First-principles data

r2SCAN+rVV10 run on polar orthorhombic (Pca21) ZrO2 with Ba on 3.12% of the cation sites and compensating vacancies on 1.56% of the O sites, (111) film at -1% biaxial strain, one quasi-random Zr31BaO63 cell finished: mean Ba charge state from Bader partitioning, positive for electron loss = 1.53 e, mean Zr charge state from Bader partitioning, positive for electron loss = 2.68 e, mean O charge state from Bader partitioning, positive for electron loss = -1.34 e
r2SCAN+rVV10 run on monoclinic (P21/c) HfO2 with Ba on 3.12% of the cation sites and compensating vacancies on 1.56% of the O sites, clamped to the polar phase's (111) plane at -2% biaxial strain, in its own lowest orientation, one quasi-random Hf31BaO63 cell (remark: the monoclinic phase is strongly distorted) finished: mean Ba charge state from Bader partitioning, positive for electron loss = 1.54 e, mean Hf charge state from Bader partitioning, positive for electron loss = 2.72 e, mean O charge state from Bader partitioning, positive for electron loss = -1.36 e